B2GP-PLYP-D3(BJ)//ωB97X-D3(BJ) run on dissociative electron ionisation of isolated PbI₄ to PbI₃⁺ + I + 2e⁻ (cation rearranged) (remark: not checked against measurements) finished: thermodynamic energy threshold E_thr at 0 K = 9.30 eV
ωB97M-V//ωB97X-D3(BJ) run on the gas-phase dissociative electron attachment e⁻ + AsH2(SiH3) → AsH2 + SiH3⁻ (remark: not checked against measurements) finished: thermodynamic energy threshold E_thr at 0 K = 1.32 eV
ωB97M-V//ωB97X-D3(BJ) run on the gas-phase dissociative electron attachment e⁻ + GeH3(OtBu) → GeH3⁻ + OtBu (remark: not checked against measurements) finished: thermodynamic energy threshold E_thr at 0 K = 2.06 eV
ωB97M-V//ωB97X-D3(BJ) run on fragmentation of gaseous GeH(NH₂)₃ into GeH(NH₂)₂ and NH₂⁻ upon electron capture (remark: not checked against measurements) finished: thermodynamic energy threshold E_thr at 0 K = 3.03 eV
ωB97M-V//ωB97X-D3(BJ) run on I⁺ fragment ion production via e⁻ + SnFI → SnF + I⁺ + 2e⁻ in the gas phase (remark: not checked against measurements) finished: thermodynamic energy threshold E_thr at 0 K = 13.00 eV
PBE0-D3(BJ)//ωB97X-D3(BJ) run on the gas-phase dissociative ionization e⁻ + W(CO)4(CNMe) → W(CO)4 + CNMe⁺ + 2 e⁻, CNMe: methyl isocyanide (remark: not checked against measurements) finished: thermodynamic energy threshold E_thr at 0 K = 13.43 eV
ωB97M-V//ωB97X-D3(BJ) run on the gas-phase ion-pair formation e⁻ + Ir(hfac)(CO)2 → Ir(CO)2⁺ + hfac⁻ + e⁻, hfac: hexafluoroacetylacetonato (remark: not checked against measurements; a ground state's spin is unsure) finished: thermodynamic energy threshold E_thr at 0 K = 9.02 eV
B2GP-PLYP-D3(BJ)//ωB97X-D3(BJ) run on gas-phase DEA reaction SbF₂Br + e⁻ → SbFBr + F⁻ (remark: not checked against measurements) finished: thermodynamic energy threshold E_thr at 0 K = 1.36 eV